Calculated properties

Q: What does r2SCAN meta-GGA give for ordered Mg0.6Hg0.4S in I-4m2 (constrained to the Mg3Hg2Se5 lattice)?
A: The directional harmonic mean hole mass ⟨1/mh*⟩⁻¹ is 0.583 mₑ, the Hill-averaged shear modulus GH is 19.98 GPa, the isotropic Young's modulus in the Voigt–Reuss–Hill (VRH) scheme is 49.28 GPa, the elastic stiffness coefficient c11 is 62.41 GPa and the elastic stiffness coefficient c12 is 8.33 GPa.

Task: estimate the DFT-LDA result for ZrS2Br2 in C2/m.
Answer: calculated energy gap 1.30 eV

Q: What does HSE12s give for Al6NiRhCo4 in Imm2?
A: The magnetic moment per atom is 0.43 μ_B/atom.

Q: What does PET-OMAD-S (machine-learned potential) give for a free-standing 2D crystal of ordered WSSe0.5Te0.5?
A: The formation energy is -0.59 eV/atom.

Q: What does DFT (PBEsol) give for NpS in Fm-3m ((001) biaxial strain, ε = +2.4%)?
A: The density is 10.86 g/cm³, the average nearest-neighbor distance is 2.696 Å, the distance from sulfur to the closest atom in its first coordination shell is 2.696 Å, the longest S–neighbour distance in the first coordination sphere is 2.762 Å and the relative change in the (001) interplanar spacing is -0.075 %.

Q: What does r2SCAN+D3(BJ) give for Ge3S4Te2 in P3m1 ((0001)-plane biaxial strain: +1%, cell clamped out of plane)?
A: The average nearest-neighbor distance is 2.542 Å, the distance from sulfur to the closest atom in its first coordination shell is 2.404 Å and the longest S–neighbour distance in the first coordination sphere is 2.437 Å.

Q: What does SevenNet-0 (machine-learned potential) give for CaSbAsO6 in P312?
A: The formation energy is -1.85 eV/atom.

Q: What does r2SCAN meta-GGA give for Ti3SiC in Cmcm?
A: The Debye temperature from elastic constants is 699.8 K.

Q: What does DFT (PBEsol) give for In3Co4Y2 in P-3m1?
A: The DOS within ~0.2 eV of EF is 0.417 states/eV per atom, the spin polarization near the Fermi level is 47.71 % and the largest local spin magnetic moment μ_spin is 1.064 Bohr magnetons.

Task: estimate the HSE06 hybrid DFT result for Zr3TaNb8 in R3m (-0.5% biaxial strain in the (10-10) plane).
Answer: calculated energy gap 0.00 eV

Task: estimate the DFT-LDA result for PbK2I4 in Imma.
Answer: calculated smallest valence-to-conduction band gap at the same k-point 0.963 eV

Q: What does PBEsol+DMFT give for MnRhSe4 in C2/m?
A: The largest screened d-shell local moment in the paramagnetic phase is 3.099 Bohr magnetons and the largest instantaneous d-electron local moment is 3.348 Bohr magnetons.

Task: estimate the DFT (PBEsol) result for AgRaSF in P4/nmm (+3% uniaxial deformation along [001]).
Answer: calculated smallest valence-to-conduction band gap at the same k-point 1.168 eV

Q: What does BEEF-vdW give for AlB2N2P in P3m1?
A: The mean atomic volume is 9.6 Å³ per atom.

Task: estimate the r2SCAN meta-GGA result for Sn2SrRb2S4 in C2/m ((001) biaxial strain, ε = +1%).
Answer: conduction-band effective mass 0.43 mₑ

Task: estimate the OFR2 result for WTiTe4 in Cmm2.
Answer: DOS within ~0.2 eV of EF 0.595 states/eV per atom

Q: What does rVV10 give for CSe2 in P4_2/mnm (remark: doubtful)?
A: The conduction-band effective mass is 0.80 mₑ.

Task: estimate the r2SCAN+D3(BJ) result for C18H12N2O2 in P-1.
Answer: formation energy -0.16 eV/atom

Task: estimate the HSE06 hybrid DFT result for Sc2K2As2O in I4/mmm.
Answer: calculated energy gap 0.60 eV

Q: What does N12 give for AgPtLa2Mg4 in Amm2?
A: The mean atomic volume is 24.0 Å³ per atom.

Q: What does DFT (PBEsol) give for Al4Cu2AgIr in P3m1?
A: The DOS within ~0.2 eV of EF is 0.233 states/eV per atom.

Q: What does DFT (PBEsol) give for Mo2Ta2Nb3 in R-3m?
A: The elastic stiffness coefficient c33 is 315.2 GPa, the elastic stiffness coefficient c44 is 77.77 GPa, the VRH Poisson's ratio is 0.382, the longitudinal sound speed in the polycrystalline material is 4.963 km s⁻¹, the transverse wave speed cT in a polycrystalline solid is 2.171 km s⁻¹ and the Debye temperature from elastic constants is 284.9 K.

Q: What does PBEsol+DMFT give for L12 Co3Ta in Pm-3m (sheared by +1.5% between the [001] and [110] axes)?
A: The largest screened d-shell local moment in the paramagnetic phase is 0.217 Bohr magnetons, the largest instantaneous d-electron local moment is 1.438 Bohr magnetons and the m*/m_band is 1.482.

Task: estimate the optB88-vdW result for VZrSi2O7 in C2 (spin polarization neglected).
Answer: calculated energy gap 0.00 eV